Simulation summary

Task: estimate the r2SCAN on HSE06 geometries result for a defect pair of aluminum-site gallium and aluminum-site gallium in corundum (aluminium oxide) (charge +1, spin 1/2, about C1 symmetry, nucleus: Al with 6 O at 1.82 to 1.99 Å, 1.86 Å from the atom with the most spin) (remark: the isotropic part lacks core polarization).
Answer: ²⁷Al Fermi contact coupling A_iso -21.3 MHz and b(²⁷Al) = (A∥ − A_iso)/2 0.58 MHz

Q: What does r2SCAN+rVV10 give for the reaction Si-N + HCl → Si-Cl + H-N of one molecule with one Si-N bond in a-Hf2Si2O5N2 (at one 1.7 Å bond picked for a low transition state, with the attacked Si bonded to 3 O and 1 N, and the leaving N to 2 Si and 2 Hf at angles of 88°, 121° and 142° to the bond, at the transition state) (remark: a learned potential made the glass; the highest of 2 saddles; the attacked bond doesn't fully break)?
A: The Bader charge on the attacked Si atom is 3.22 e, the Bader charge q(N) of the leaving atom is -2.12 e, the AIM charge on the chlorine atom from the reactant molecule is -0.51 e and the Bader effective charge of the H atom that undergoes transfer is 0.39 e.

Task: estimate the r²SCAN result for an In atom (bonded to 5 O; to 6 O without the defect; 2.83 Å from the defect) at interstitial H (charge -1; as a hydroxyl; nearest metals In at 2.5 Å, In at 2.6 Å, Ga at 2.6 Å, In at 2.6 Å and In at 2.8 Å) in amorphous In-Ga-Zn-O (In:Ga:Zn = 3:2:1) (remark: not checked against measurements; a learned potential made the glass; it may ionize in a larger cell; metals trap two of the electrons, and in HSE06 such forms are almost never as stable as charge +1; without the cell's charged background, about 0.2 eV higher per unit of positive charge; with the core hole its sign may differ).
Answer: In 1s binding energy shift in the initial-state approximation, relative to the In mean in the pristine film 0.36 eV and In 1s binding energy shift in the initial-state approximation, relative to the same atom without the defect 0.52 eV

Q: What does HSE06 on r2SCAN geometries give for the N PKA in boron nitride [F-43m, No. 216] (single 97.2 eV recoil event, 4 B nearest neighbours, 184-atom supercell at 0 K, initial velocity ~3° from [-1-1-1] and 3° from the vector to one of those neighbours, aimed to miss the B atom 1.6 Å ahead by 0.1 Å) (remark: not checked against measurements; run without spin, though a magnetic state lies lower)?
A: The stored energy of the relaxed damage is 21.33 eV.

Task: estimate the optB88-vdW//rev-vdW-DF2 result for the reaction Ni(acac)* → Ni(CH3C(O)CHC(CH2)O)* + H* on Al-terminated NiAl(100) (acac: acetylacetonate) (remark: the same calculation in rev-vdW-DF2 missed its lab check).
Answer: activation energy from the adsorbed reactant 0.76 eV

Q: What does r2SCAN ΔSCF on r2SCAN+rVV10 geometries give for a C atom (bonded to H and 2 C; one of 5 alike) of intact adsorbed aniline on clean anatase TiO2(101) (0.86 nm⁻² coverage)?
A: The BE(C 1s) relative to E_vac of the surface prior to adsorption (single-line experimental calibration) is 290.02 eV.

Task: estimate the transition-state theory on HSE06-D3(BJ)//r2SCAN+rVV10 result for the reaction O-VOCl2* + H2O → O-VCl2(OH)2* (addition across a double bond; following O-H* + VOCl3 → O-VOCl2* + HCl; the grafted V is bonded to one O of the surface) on silanol-terminated SiO2(101) in the α-cristobalite structure, αOH = 4.9 OH/nm² (single silanols only) (1.63 nm² slab cell) (remark: not checked against measurements).
Answer: log₁₀ of the rate of crossing the barrier from the gas, per free site, in s⁻¹, at p = 1 Torr and T = 100 °C -6.2, log₁₀ of the rate of crossing the barrier from the gas, per free site, in s⁻¹, at p = 1 Torr and T = 200 °C -4.8, log₁₀ of the rate of crossing the barrier from the gas, per free site, in s⁻¹, at p = 1 Torr and T = 300 °C -3.9, log₁₀ of the rate of crossing the barrier from the gas, per free site, in s⁻¹, at p = 1 Torr and T = 400 °C -3.2, log₁₀ of the first-order rate constant for reaction from the adsorbed state, in s⁻¹, at 100 °C -4.3 and log₁₀ of the first-order rate constant for reaction from the adsorbed state, in s⁻¹, at 200 °C -1.1

Task: estimate the HSE06 result for Pd interstitial within a freestanding 2H-MoSe2 monolayer (remark: the same atoms are lower as another defect; may be a broken-symmetry spin state; such sites, shapes and spins missed their lab check).
Answer: total magnetic moment (spin only) in charge state -1 1 Bohr magnetons

Task: estimate the transition-state theory on RPBE with r2SCAN+rVV10's prefactor result for an isolated iridium adatom on the (111) surface of gold subjected to 1.5% tensile biaxial strain (remark: not checked against measurements; functionals disagree on its spin; the prefactor is assumed, and may be tenfold off).
Answer: Γex per path for adatom exchange with a surface atom at 25 °C 740000 s⁻¹, Γex per path for adatom exchange with a surface atom at 100 °C 1.5e+07 s⁻¹, Γex per path for adatom exchange with a surface atom at 250 °C 4.8e+08 s⁻¹ and Γex per path for adatom exchange with a surface atom at 400 °C 3.2e+09 s⁻¹

Task: estimate the HSE06 (relaxed in HSE06) result for one F atom replacing one O atom in amorphous In-Zn oxide (In:Zn atomic ratio 5:1) (site: O, original bond lengths: O–Zn 1.97 and 2.01 Å, O–In 2.16 and 2.18 Å) (remark: a learned potential made the glass; not checked against measurements; one site in one model).
Answer: Fermi level, counted upwards from the conduction band minimum, at which the ion takes two electrons and parts into a neutral O vacancy and a distant ion (charge +1) 1.25 eV

Task: estimate the r2SCAN+rVV10 result for the etch step (*Si)(*SiH)2SiH + F2(g) → (*Si)(*SiH)SiHF + *SiHF (F2 breaking the Si-Si chain bond) on Si(110) with a single hydrogen atom chemisorbed on each first-layer silicon atom (periodic slab with a lateral area of 1.25 nm²) (remark: this method missed its lab check on barriers; a lower path may exist; for an etchant aimed at that atom, though a free one may go elsewhere; no saddle was found).
Answer: activation barrier with respect to the path's initial configuration 0.00 eV

Q: What does ωB97X-D3(BJ) give for the gas-phase abstraction Ru(dmbd)(CO)3 + O → Ru(CH3C(CH2)C(CH2)CH2)(CO)3 + OH (dmbd: 2,3-dimethylbutadiene)?
A: The Ru Hirshfeld charge (first product) is 0.29 e, the O-H bond length in the second product (bond formed by the reaction) is 0.98 Å, the Mayer's bond order for the new oxygen-hydrogen bond in the second-listed product is 0.99 and the Hirshfeld atomic charge of O in the second reaction product is -0.17 e.

Task: estimate the TASK on r2SCAN geometries result for InP (F-43m) with Tl on 3.12% of the In sites (6.1×10²⁰ cm⁻³) (periodic array of neutral dopants, at the undoped r2SCAN+rVV10 lattice, no spin-orbit coupling) (remark: not checked against measurements).
Answer: conduction band edge shift ΔEc on doping (lowest split level) -0.094 eV, unfolded spectral weight of the lowest component of the split conduction band minimum 89 %, shift of the second-lowest split CBM level upon doping 0.328 eV and unfolding weight of the second CBM sublevel in order of increasing energy 10 %

Q: What does DD-r2SCAN give for the rhodium interstitial in m-hafnium dioxide (charge-state-specific ground-state geometry) (remark: the supercell may bias an open shell's anisotropy; not checked against measurements)?
A: The lowest eigenvalue of the elastic dipole tensor in charge state +2, with the Fermi level at the VBM (positive for lattice expansion) is 2.4 eV, the middle principal elastic dipole moment at charge +2, Fermi level at VBM (sign convention: positive expands the crystal) is 12.8 eV and the highest elastic dipole principal value for the defect with charge +2, Fermi level at the top of the valence band (expansion positive) is 18.2 eV.

Q: What does r2SCAN+rVV10//rev-vdW-DF2 give for atomic Cl adsorbed on Ni/Si-terminated NiSi(111) precovered with 1.9 dmap per nm² (1.54 nm² cell, dmap: 1-dimethylamino-2-propoxide) (remark: the same calculation in rev-vdW-DF2 missed its lab check on clean surfaces; the layer has a lower arrangement that the search missed)?
A: The chemisorption or physisorption energy (negative if bound) is -4.02 eV.

Q: What does transition-state theory with Eckart tunneling on r2SCAN-D4//ωB97X-D3(BJ) give for the gas-phase formation of Mo(OOH)Br3 and HBr from MoBr4 and H2O2 by protonolysis (remark: the same calculation in ωB97M-V missed its lab check on rates)?
A: The log₁₀ of the rate coefficient in cm³ molecule⁻¹ s⁻¹ at 100 °C in the high-pressure limit is -14.4, the log₁₀ of the rate coefficient in cm³ molecule⁻¹ s⁻¹ at 200 °C in the high-pressure limit is -14.2, the log₁₀ of the rate coefficient in cm³ molecule⁻¹ s⁻¹ at 300 °C in the high-pressure limit is -14.1 and the log₁₀ of the rate coefficient in cm³ molecule⁻¹ s⁻¹ at 400 °C in the high-pressure limit is -14.0.

Task: estimate the rev-vdW-DF2 result for CH3CH(CH3)OH(a) → CH3CH(CH2)OH(a) + H(a) on the Rh(111) surface with a preadsorbed chlorine density of 6.0 atoms/nm² (simulation cell of 1.01 nm² in the surface plane) (remark: this method missed its lab check on clean surfaces' barriers; any barrier to entering the layer is left out).
Answer: apparent activation barrier, referenced to the gas-phase reactant -0.02 eV

Task: estimate the rev-vdW-DF2 result for an ordered monolayer of C6H6O (R-OH → RO* + H*, R = phenyl, H* on a surface anion) on bare tetragonal SrTiO3(001), SrO-ended (grafting density 2.2 molecules/nm², 2 per simulation cell) (remark: this kind of calculation missed its lab check; such tilts were far too large).
Answer: tail tilt ⟨θ⟩ from the surface normal 63 °

Q: What does r²SCAN give for H_i near the interfaces of the Hf0.5Zr0.5O2/SiO2/Si(001) stack (6.5 Å into the Si from interface 1, the upper (001) face of Si against SiO2, bonded to 2 Si at charge +1, bonded to 1 Si at charge -1, Fermi level at the VBM of Si, against H2 molecules) (remark: one site in one model; its depth differs with its charge; not checked against measurements)?
A: The ΔHf (q = -1) is 2.15 eV.

Q: What does r²SCAN give for an O atom (bonded to 1 In and 2 Ga; 3.92 Å from the defect) at an O vacancy holding one H (charge +1; as H on metal; the missing O was bonded to 1 In and 3 Ga; nearest metals Ga at 1.9 Å, Ga at 2.1 Å, Ga at 2.5 Å, In at 2.5 Å and Ga at 3.2 Å) in amorphous In-Ga-Zn-O (In:Ga:Zn = 1:4:1) (remark: such values missed their lab check; a learned potential made the glass)?
A: The C_Q (e²qQ/h) of ¹⁷O is 4.08 MHz and the EFG tensor asymmetry is 0.75.

Q: What does ωB97X-D3(BJ) give for the reactant complex of the gas-phase protolysis TaH2Cp2I + HI → TaHCp2I2 + H2 (spin multiplicity 1)?
A: The ΔS(298 K, 1 bar) relative to separated reactants is -123.1 J/(mol K), the I–H distance for the extra bond between the two reactants is 2.46 Å, the I-H MBO (additional reactant–reactant bond) is 0.12 and the Hirshfeld charge of the first reactant fragment is 0.09 e.

Q: What does PBEsol ΔSCF on HSE06 geometries give for a C atom (bonded to 3 Si at 1.84 to 1.85 Å; 2.3 Å from the defect's centre; 2.2 Å into the 4H-SiC from the interface) at a Si vacancy with added 2 H (charge -1; spin moment 1 μB; 2.1 Å into the 4H-SiC from the interface) in a stack of SiO2 layer on the 4H-SiC(11-20) surface (remark: atoms' shifts narrowly missed their lab check; one small model of the interface; the mean of any spin-split line; includes a move of the unpaired electrons, which photoemission may not show)?
A: The C 1s CLS vs. the mean BE inside defect-free 4H-SiC is -1.59 eV.

Task: estimate the B3LYP-D4/C-PCM result for the intermediate in the aqueous cleavage of the Si-Ge bond of SiH2(GeH3)-GeH3 (a cluster model of SiGe) by HF2⁻ (1 further explicit water, etchant at 1 mol/L, associative path; at this point: adduct).
Answer: interatomic distance r(Si-Ge) for the bond to the departing group 2.540 Å, internuclear separation R(Si–F) of the new bond 1.862 Å and angle of the new bond relative to the bond to the leaving group 177 °

Q: What does ωB97M-V/SMD//B3LYP-D4 give for the O-O-bond-conserving cleavage of the Si-N bond of Si(NH2)(OH)2-NHSiH3 by anionic HO2⁻ in water (cluster model of silicon nitride) (3 extra explicit H2O, [etchant] = 1 M, associative pathway) (remark: this method missed its lab check; a deeper minimum may come first, from which it would be higher; ωB97M-V's Si-N barriers are far below those from measured etch rates)?
A: The in vacuo electronic energy contribution to the free energy of activation at 25 °C is -99.7 kJ/mol, the implicit solvation contribution to the free energy barrier at 25 °C is 69.7 kJ/mol, the contribution of the zero-point energy change to the free energy of activation at 25 °C is 9.9 kJ/mol, the thermal enthalpy contribution to the Gibbs free energy of activation at 25 °C is -5.3 kJ/mol and the entropic contribution (−TΔS‡) to the Gibbs free energy of activation at 25 °C is 64.5 kJ/mol.